Crystal; Functional; Remark; Ec − EF at the interface [eV]; EF − Ev at the interface [eV]
1L-PtTe₂ on an Y (0001) electrode; r2SCAN+rVV10 with HSE06 band edges; "the sheet didn't stay whole; this method failed a lab check: a barrier's change between two contacts, against spectra"; 0.928; -0.277
Ti₂O₃ (11-20)/MgO (100); r2SCAN+rVV10 with HSE06 band edges; this method failed a lab check: a barrier's change between two metals on one substrate; 2.45; 4.24